Computed values

| Crystal | Space group | Case | Theory | Remark | Effective mass of electrons [m_e] |
|---|---|---|---|---|---|
| SiGeO4 | P-421m, No. 113 | - | DFT (r2SCAN) | - | 0.37 |
| AlScY2O6 | R-3, No. 148 | - | DFT-PBEsol | - | 0.83 |
| CsRbO | F-43m | -1% biaxial strain in the (001) plane | DFT (r2SCAN) | - | 0.36 |
| CdInAlO4 | R3m | -2% uniaxial strain along [0001] | DFT-PBE | doubtful: the differences between the cells may be largely numerical noise or rounding | 0.22 |
| Ga2LuLaO6 | I-42m, No. 121 | - | r2SCAN+rVV10 | - | 0.82 |
| Mg2GeSiO6 | R3 | - | DFT-PBEsol | - | 0.38 |
| HgBaGeSe4 | Ama2, No. 40 | - | DFT (r2SCAN) | - | 0.47 |
| AlScGaInO6 | Cm, No. 8 | +2.4% biaxial strain in the (001) plane, other dimensions held | DFT-PBEsol | - | 0.32 |